Compound  Symmetry  Case  Theory  Remark  Result
NaCl  -  +0.75% biaxial strain in the (110) plane  PET-OMAD-S (machine-learned potential)  -  elastic strain energy 0.378 meV atom⁻¹; average in-plane stress (tensile positive) 0.363 GPa
LuCo$_{3}$CuC  P6/mmm  +1.6% uniaxial strain along [0001]  PET-OMat-S (machine-learned potential)  -  elastic strain energy 2.488 meV atom⁻¹; applied uniaxial stress (σ > 0 for tension) 4.123 GPa
Mn4NiAl5  P4/mmm  -1% biaxial strain in the (100) plane  PET-OMat-S (machine-learned potential)  -  elastic strain energy 2.378 meV atom⁻¹; average in-plane stress (tensile positive) -2.960 GPa
HfZrPt$_{2}$Pd$_{4}$  P4/mmm  +1.6% biaxial strain in the (110) plane  PBEsol  -  elastic strain energy 7.352 meV atom⁻¹; average in-plane stress (tensile positive) 4.549 GPa
La$_{4}$Co$_{2}$ZnCd$_{2}$  Pm  +3% biaxial strain in the (001) plane, other dimensions held  MACE-MPA-0 (machine-learned potential)  -  elastic strain energy 14.95 meV atom⁻¹; average in-plane stress (tensile positive) 2.916 GPa
Mn$_{2}$Fe$_{3}$Co$_{2}$  Cm  +5.4% shear strain between [010] and [001]  MEAM (force field)  doubtful: this method may have relaxed the cell to another structure than the given one  elastic strain energy 4.860 meV atom⁻¹; shear stress 2.426 GPa
D019 Ti$_{3}$In  P6$_{3}$/mmc  -1% uniaxial strain along [1-100]  SevenNet-l3i5 (machine-learned potential)  -  elastic strain energy 0.232 meV atom⁻¹; applied uniaxial stress (σ > 0 for tension) -0.424 GPa
Sr$_{4}$Ag$_{3}$Sn  Pmm2  +1% biaxial strain in the (001) plane  CHGNet 0.3.0 (machine-learned potential)  -  elastic strain energy 0.593 meV atom⁻¹; average in-plane stress (tensile positive) 0.289 GPa
Cs$_{2}$TlCl$_{5}$  I4mm  -1.5% uniaxial strain along [110]  PET-OMat-S (machine-learned potential)  -  elastic strain energy 0.150 meV atom⁻¹; applied uniaxial stress (σ > 0 for tension) -0.067 GPa
gray As  R$\bar{3}$m  -1% uniaxial strain along [1-100]  vdW-DF3-opt2  -  elastic strain energy 0.618 meV atom⁻¹; applied uniaxial stress (σ > 0 for tension) -0.854 GPa
Y2Ru2O7  Fd-3m  -3% biaxial strain in the (001) plane  r2SCAN  doubtful  elastic strain energy 25.41 meV atom⁻¹
H$_{3}$GaNF$_{3}$  Aem2  +0.75% biaxial strain in the (010) plane  WC  -  elastic strain energy 0.264 meV atom⁻¹; average in-plane stress (tensile positive) 0.590 GPa
Sc$_{2}$Cu$_{6}$Ge  C2/m  +3% uniaxial strain along [100]  PBEsol  doubtful  elastic strain energy 4.212 meV atom⁻¹
FePSe  P21/c  +1.5% uniaxial strain along [001], other dimensions held  SevenNet-0 (machine-learned potential)  -  elastic strain energy 1.727 meV atom⁻¹; applied uniaxial stress (σ > 0 for tension) 2.531 GPa
Ta$_{3}$W  Immm  +5.4% shear strain between [100] and [010]  PET-MAD-S 1.6 (machine-learned potential)  -  elastic strain energy 9.067 meV atom⁻¹; shear stress 3.165 GPa
Ge$_{4}$STe$_{3}$  R3m  +1% biaxial strain in the (0001) plane, other dimensions held  r2SCAN  -  elastic strain energy 1.446 meV atom⁻¹; average in-plane stress (tensile positive) 0.985 GPa